Simulation summary

According to HISS, interstitial C near the interface of nitrided SiO2 on the polar faces of 4H-SiC (5.4 Å into the 4H-SiC from interface 2, the C face, (000-1), of 4H-SiC against nitrided SiO2, bonded to 1 C + 2 Si at charge +2, bonded to 4 Si at charge -2) (remark: one site in one model; the defect moves or rebonds away from this site; its depth differs with its charge; the same calculation in HSE06 missed its lab check) has an effective Hubbard correlation energy U of the defect at charge -1 of 0.25 eV.